Calculated properties

We ran PBE0-D3(BJ) on gaseous Ag(acnac) (acnac: 4-methylamino-3-penten-2-onato) and found that its permanent electric dipole moment is 2.62 D, its ε_HOMO is -5.59 eV, its calculated E_LUMO − E_HOMO is 3.83 eV, its E_ZPE is 400.0 kJ/mol, its standard entropy S° at 298 K is 435 J/(mol K) and its ω of the strongest IR band (harmonic) is 1526 cm-1.
When the Si–S pair (neutral atoms, isolated) (lowest electronic state found, positive if the S end is positive) is calculated with scalar-relativistic r2SCAN, the dipole moment μ at an interatomic distance of 0.4 Å is -1.80 D, the dipole moment μ at an interatomic distance of 0.45 Å is -0.42 D, the dipole moment μ at an interatomic distance of 0.5 Å is -0.38 D, the dipole moment μ at an interatomic distance of 0.6 Å is 0.70 D, the dipole moment μ at an interatomic distance of 0.7 Å is 0.96 D and the dipole moment μ at an interatomic distance of 0.8 Å is 1.20 D.
When gaseous Ta(NEt)(OiPr)3 is calculated with PBE0-D3(BJ), the permanent electric dipole moment is 1.25 D, the ε_HOMO is -6.76 eV, the calculated E_LUMO − E_HOMO is 6.53 eV, the E_ZPE is 959.9 kJ/mol, the standard entropy S° at 298 K is 666 J/(mol K) and the ω of the strongest IR band (harmonic) is 1170 cm-1.
We ran ωB97M-V without VV10//ωB97X-D3(BJ) on gaseous SnCl(OMe) (name: chloro(methoxo)tin) and found that its permanent electric dipole moment is 1.82 D.